DFT results

orthorhombic Cs2 Na1 Sb2 Tl1 (space group Ibam) | r2SCAN+rVV10 | mean electron mass: 0.71 electron masses
monoclinic Cd1 Cl6 Sr2 (space group P21/c) | r2SCAN+rVV10 | mean electron mass: 0.59 electron masses
hexagonal H1 I1 Mg1 S1 (space group P63mc) | r2SCAN+rVV10 | mean electron mass: 0.49 electron masses
monoclinic Mn1 Na4 O6 Zn1 (space group C2) | r2SCAN+U | mean electron mass: 6.10 electron masses
rhombohedral Cu1 Ge1 P1 S1 (space group R3m) | HSE06 + SOC | mean electron mass: 0.27 electron masses
monoclinic N6 Si2 Sr5 (space group C2/m) | r2SCAN meta-GGA | mean electron mass: 0.47 electron masses
triclinic C10H18Cl4CoN2O2 (space group P-1) | r2SCAN+rVV10 | mean electron mass: 50.00 electron masses
tetragonal Ba1 La1 O4 Sc1 (space group I4mm) | r2SCAN meta-GGA | mean electron mass: 0.68 electron masses
ZrSeS (space group Pmn21) | r2SCAN+rVV10 | mean electron mass: 0.73 electron masses
monoclinic C8H8N2S2 (space group P21/c) | r2SCAN+rVV10 | mean electron mass: 4.60 electron masses
triclinic La1 O2 (space group P-1) | r2SCAN meta-GGA | mean electron mass: 9.40 electron masses
trigonal Cr1 F6 Mg1 (space group P312) | r2SCAN+U | mean electron mass: 19.00 electron masses
trigonal Bi1 Ca1 F6 Na1 (space group P3) | r2SCAN meta-GGA | mean electron mass: 0.94 electron masses
K2Se2O7 (space group C2/c) | r2SCAN meta-GGA | mean electron mass: 0.78 electron masses
monoclinic Cl5 K1 Mo1 (space group C2/c) | r2SCAN+U+rVV10 | mean electron mass: 3.90 electron masses
C15H13BrN2 (space group P-1) | r2SCAN+rVV10 | mean electron mass: 2.60 electron masses